Simulation summary

r2SCAN+rVV10 run on hydroxylated monoclinic HfO2(-111) surface (2.3 terminal OH/nm², 2.3 bridging OH/nm²), C atom (in C10H24N3W; bonded to 3 H and C; 2.3 Å above the adsorbate-free surface's top heavy atom; one of 3 alike) of the adsorbed product of the step O-H* + W(NtBu)2(NMe2)2 → O-W(NtBu)2(NMe2)* + HNMe2, adsorption density 0.76 nm⁻² (remark: the product may have lower forms) finished: C–H bond length = 1.09 angstrom, C-C bond distance = 1.53 angstrom
r2SCAN+rVV10 run on amorphous Al2O3 with 7.2 OH groups/nm², C atom (in a molecule with no bond to the surface; bonded to H, 2 C and Hf; one of 10 alike) of intact adsorbed HfCp2Me2, adsorption density 0.90 nm⁻² (remark: one small patch, and a learned potential made the glass; the surface is metastable, as it has a lower form) finished: C–H bond length = 1.08 angstrom, smallest bond length d(C–C) = 1.41 angstrom, longest C-C bond distance = 1.42 angstrom, C–Hf bond length = 2.49 angstrom, height above the topmost non-hydrogen atom of the adsorbate-free surface = 0.7 angstrom
r2SCAN+rVV10 run on α-cristobalite SiO2(101) slab with single (Q3) silanols at a coverage of 4.9 nm⁻², C atom (in C3H9O2Si; bonded to 3 H and O; one of 2 alike) of the adsorbed product of the step O-H* + SiMe(OMe)3 → O-SiMe(OMe)2* + MeOH, adsorption density 0.61 nm⁻² (remark: the product may have lower forms) finished: C–H bond length = 1.09 angstrom, C–O bond length = 1.43 angstrom, height above the topmost non-hydrogen atom of the adsorbate-free surface = 1.7 angstrom